Zr3N4 in Pnma by AMSET (on r²SCAN's bands) → μn (photodiode) 29.2 cm2/V·s, μp in the photodiode 68.4 cm2/V·s
CuAlTeSe in Cc, temperature: 300 by PBEsol → lattice thermal conductivity along the most conductive direction at room temperature from the Boltzmann transport equation with PBEsol 7.88 W/m-K, average κL at room temperature without isotope scattering (PBEsol, phonon BTE) 7.50 W/m-K, relative contribution of four-phonon processes to the scattering of heat-carrying modes at room temperature, from the Boltzmann transport equation with the PBEsol functional 16.0 %, MFP above which phonons contribute half of κL at room temperature from the Boltzmann transport equation with PBEsol 145.4 nm, lattice thermal conductivity along the a axis at room temperature from the Boltzmann transport equation with the PBEsol functional 7.43 W/m-K, PBEsol phonon thermal conductivity in the b direction at room temperature from Boltzmann transport theory 6.95 W/m-K
MgAuZn in Cmcm by r²SCAN → rms Fermi velocity 10.71 10⁵ m/s, plasma energy along the a direction 7.97 eV, plasma frequency ωp along b 5.30 eV, ħω_p,c 7.47 eV
LiRu2Si (110) surface in Fm-3m by r²SCAN → vacuum work function 3.6 eV